Simulation summary

compound, space group, method, result
SbBr4, Fd-3m, r2SCAN+rVV10, "ω_p (E ∥ a) 2.24 eV; ω_p (E ∥ b) 2.24 eV; c-axis plasma frequency 2.24 eV; maximum directional plasma frequency ω_p,max 2.24 eV"
CuHg, Pm-3m, r2SCAN+rVV10, "ω_p (E ∥ a) 9.30 eV; ω_p (E ∥ b) 9.30 eV; c-axis plasma frequency 9.30 eV; maximum directional plasma frequency ω_p,max 9.30 eV"
HgIn6Te4, P-1, r2SCAN+rVV10, "ω_p (E ∥ a) 3.72 eV; ω_p (E ∥ b) 3.77 eV; c-axis plasma frequency 3.45 eV; maximum directional plasma frequency ω_p,max 3.89 eV"
Sb2O3F3, Amm2, r2SCAN+rVV10, "ω_p (E ∥ a) 2.75 eV; ω_p (E ∥ b) 2.16 eV; c-axis plasma frequency 3.63 eV; maximum directional plasma frequency ω_p,max 3.63 eV"
ScReC2, P63/mmc, r2SCAN meta-GGA, ω_p (E ∥ a) 2.38 eV; ω_p (E ∥ b) 2.38 eV; c-axis plasma frequency 0.28 eV
Ag2HgZn2, I4/mmm, r2SCAN+rVV10, "ω_p (E ∥ a) 8.16 eV; ω_p (E ∥ b) 8.16 eV; c-axis plasma frequency 7.35 eV; maximum directional plasma frequency ω_p,max 8.16 eV"
TlSbAsO6, P312, r2SCAN+rVV10, "ω_p (E ∥ a) 2.43 eV; ω_p (E ∥ b) 2.43 eV; c-axis plasma frequency 3.22 eV; maximum directional plasma frequency ω_p,max 3.22 eV"
SnBi2Sb2, R-3m, r2SCAN+rVV10, "ω_p (E ∥ a) 9.28 eV; ω_p (E ∥ b) 9.28 eV; c-axis plasma frequency 9.55 eV; maximum directional plasma frequency ω_p,max 9.55 eV"
Y4Te3I, Cmmm, r2SCAN+rVV10, "ω_p (E ∥ a) 2.53 eV; ω_p (E ∥ b) 3.00 eV; c-axis plasma frequency 4.39 eV; maximum directional plasma frequency ω_p,max 4.39 eV"
ordered In0.5Ga2.5N2, P3m1, r2SCAN meta-GGA, ω_p (E ∥ a) 5.20 eV; ω_p (E ∥ b) 5.20 eV; c-axis plasma frequency 0.37 eV
PbBiTe2, R-3m, r2SCAN+rVV10, "ω_p (E ∥ a) 7.18 eV; ω_p (E ∥ b) 7.18 eV; c-axis plasma frequency 4.71 eV; maximum directional plasma frequency ω_p,max 7.18 eV"
MgInN2, I-42d, r2SCAN+rVV10, "ω_p (E ∥ a) 2.65 eV; ω_p (E ∥ b) 2.65 eV; c-axis plasma frequency 2.43 eV; maximum directional plasma frequency ω_p,max 2.65 eV"
Cs2Ta3Ru2MoTe6, Pm, r2SCAN meta-GGA, ω_p (E ∥ a) 0.42 eV; ω_p (E ∥ b) 1.49 eV; c-axis plasma frequency 0.28 eV; plasma energy ratio ħω_p(highest)/ħω_p(middle) from the r2SCAN meta-GGA 3.5
LiW3Te3, P63/m, r2SCAN+rVV10, "ω_p (E ∥ a) 0.26 eV; ω_p (E ∥ b) 0.26 eV; c-axis plasma frequency 3.05 eV; ω_p,max 3.05 eV; ratio of the highest to the intermediate plasma energy ħω_p 10.2"
Sn3SbTe2, P-3m1, r2SCAN+rVV10, "ω_p (E ∥ a) 4.86 eV; ω_p (E ∥ b) 4.86 eV; c-axis plasma frequency 4.84 eV; maximum directional plasma frequency ω_p,max 4.86 eV"
Y3InTe2, Immm, r2SCAN+rVV10, "ω_p (E ∥ a) 2.76 eV; ω_p (E ∥ b) 2.72 eV; c-axis plasma frequency 2.08 eV; maximum directional plasma frequency ω_p,max 2.76 eV"